DFT results

r2SCAN meta-GGA predicts that modified spinel Zn2SiO4 has a calculated smallest direct gap of 3.138 eV. Experiment gives Zn2SiO4 (willemite, R-3) a band gap of 5.4 eV. HSE06 hybrid DFT predicts that GaGeP (P3m1) has a calculated smallest direct gap of 1.507 eV.